1. Tl2HgSiSe4 (space group I-42m): HSE06 computed band gap 1.45 eV
2. trigonal Al1 B1 N1 P1 (space group P3m1, no. 156), (0001)-plane biaxial strain: +1.5%: PBEsol on HSE06 bands+SOC electron mobility at 300 K (mean over directions) 802.2 cm²/(V s), electron mobility at 300 K (in the strained plane, on average) 740.3 cm²/(V s), electron mobility at 300 K (normal to the strained plane) 925.9 cm²/(V s), hole mobility at 300 K (mean over directions) 171.8 cm²/(V s), hole mobility at 300 K (in the strained plane, on average) 233.8 cm²/(V s), hole mobility at 300 K (normal to the strained plane) 47.80 cm²/(V s)
3. monoclinic Mg1 O4 Sr1 (space group C2, no. 5): vdW-DF2 mean electron effective mass 1.35 electron masses
4. trigonal C1 Cu1 Nb2 S2 (space group P3m1, no. 156), (11-20) plane strained biaxially by -1.5%, remaining dimensions unchanged: r²SCAN (remark: without LO-TO splitting) highest zone-center phonon frequency 644 cm⁻¹